First-principles data

Compound; Space group; System; Method; Calculated bandgap [eV]
Ba2SrPbS4 (barium strontium lead sulfide); P2/m; in the Ba2SrPbSe4 lattice; RS-DDH+SOC; 3.08
Mg2CdZnO4; Pmmm; -; HSE06; 2.45
ordered Zn0.5Cd0.5O; I-42d; external pressure of 12 GPa; evGW0@r²SCAN; 1.36
CaScAs; P4/nmm; -; PBEsol; 0.00